compound  symmetry  system  theory  remark  result
Sc4Pd2AgIn  R-3m  (10-10) slab, 5.5 Å thick film  r²SCAN+rVV10  -  N(E) within ~0.2 eV of EF 0.759 states/eV per atom
PbBi2Po4  R-3m  sheet, 1 layer  r²SCAN+rVV10  -  cleavage energy Ecl 0.40 J/m²
Ti2Al3  -  (100)-oriented film, ~8 Å thick ({110} of the parent cubic lattice), outermost Al replaced by Mg  PBEsol  -  average nearest-neighbour interatomic distance 2.710 Å; separation of the outermost nuclei along the surface normal 7.649 Å; dNN between a substituted site and the rest of the film 2.909 Å
Cd2GeAs4  Pnma  -  HISS  doubtful: the k-points may have missed a band edge, or a crossing of bands  computed max. energy gap near EF 1.065 eV; computed E_gap (HOMO-LUMO) 1.065 eV